Calculations on orthorhombic I2O4Pb3S in Amm2, orthorhombic with GGA-PBEsol yield a V/N of 21.0 Å³/atom.